Computed values

Calculations on an isolated pair of neutral Si and Tl atoms (lowest electronic state found, spin-unrestricted) with scalar-relativistic r2SCAN yield a number of spin-up minus spin-down electrons with the atoms 2 Å apart of 3, a number of spin-up minus spin-down electrons with the atoms 2.2 Å apart of 3 and a number of spin-up minus spin-down electrons with the atoms 2.4 Å apart of 3.

Calculations on an isolated pair of neutral He and Co atoms (lowest electronic state found, spin-unrestricted) with scalar-relativistic r2SCAN yield a number of spin-up minus spin-down electrons with the atoms 2.6 Å apart of 3 and a number of spin-up minus spin-down electrons with the atoms 2.8 Å apart of 3.

Calculations on a two-atom system of uncharged Sc and Ba in free space (lowest state identified, spin-unrestricted SCF) with scalar-relativistic r2SCAN yield a number of spin-up minus spin-down electrons with the atoms 0.7 Å apart of 1, a number of spin-up minus spin-down electrons with the atoms 0.8 Å apart of 1, a number of spin-up minus spin-down electrons with the atoms 0.9 Å apart of 1, a number of spin-up minus spin-down electrons with the atoms 1 Å apart of 3, a number of spin-up minus spin-down electrons with the atoms 1.1 Å apart of 3 and a number of spin-up minus spin-down electrons with the atoms 1.2 Å apart of 5.

Calculations on a two-atom system of uncharged C and V in free space (lowest state identified, spin-unrestricted SCF) with scalar-relativistic r2SCAN yield a number of spin-up minus spin-down electrons with the atoms 0.1 Å apart of 1, a number of spin-up minus spin-down electrons with the atoms 0.125 Å apart of 1, a number of spin-up minus spin-down electrons with the atoms 0.15 Å apart of 1, a number of spin-up minus spin-down electrons with the atoms 0.2 Å apart of 1, a number of spin-up minus spin-down electrons with the atoms 0.25 Å apart of 1 and a number of spin-up minus spin-down electrons with the atoms 0.3 Å apart of 1.